Simulation summary

crystal & symmetry & case & theory & result \\
\hline
Ag₃Au₂Y₃ & P6̄2m & +3% uniaxial strain along [11-20] & SevenNet-l3i5 (machine-learned potential) & elastic strain energy 3.731 meV per atom; applied uniaxial stress (σ > 0 for tension) 1.682 GPa \\
HfO₆PbTi₂ & Fm3̄m & at 8 GPa & r2SCAN & mean atomic volume 11.3 A^3/atom \\
Pb₂SSn₂Te₃ & P4/mmm & - & PBEsol & ΔH_f -0.31 eV/atom \\
CsNa₂PSe₄ & I4̄2m & - & AK13 & hole effective mass (harmonic mean over directions) 2.263 m_0 \\